Calculated properties

crystal & system & functional & result \\
\hline
wurtzite gallium nitride & tungsten-for-gallium substitution, charge +2, spin 1/2, about Cs symmetry, nucleus: Ga with 4 N at 1.91 to 2.06 Å, 3.2 Å from the atom with the most spin, mean of 2 alike & r2SCAN on HSE06 geometries & ⁶⁹Ga quadrupole coupling constant 36.1 MHz; site spin magnetisation (Voronoi-cell integration) 0.004 electrons \\
β-gallium oxide & aluminum–beryllium complex (Al$_\text{Ga}$–Be$_\text{Ga}$), charge 0, spin 1/2, on the Ga site with 4 O at a mean 1.84 Å and the Ga site with 6 O at a mean 2.00 Å, about C1 symmetry, nucleus: Ga with 6 O at 1.92 to 2.08 Å, 2.08 Å from the atom with the most spin, the higher in isotropic coupling's size of 2 such & HSE06 & ⁶⁹Ga quadrupole coupling constant 19.3 MHz; quadrupole asymmetry parameter 0.20; site spin magnetisation (Voronoi-cell integration) -0.007 electrons; s contribution to the site's PAW-sphere spin magnetisation -0.003 electrons; net p-electron spin within the atom's projector augmented-wave sphere -0.006 electrons \\